Computed values

Task: estimate the optB88-vdW//r²SCAN+rVV10 result for the reaction O-H* + Mo(cht)(CO)3 → O-Mo(CO)3(cht·H)* (Mo(cht)(CO)3 = tricarbonyl(cycloheptatriene)molybdenum) on amorphous HfO2 surface bearing 6.7 OH groups per nm² (lateral cell area: 1.19 nm²) (remark: r2SCAN+rVV10 missed its lab check on barriers; a higher saddle may lie on the way; a lower path may exist; one patch of a glass that a learned potential made).
Answer: activation barrier (from the adsorbed state) 1.68 eV and transition-state energy (relative to the separated reactants) 0.38 eV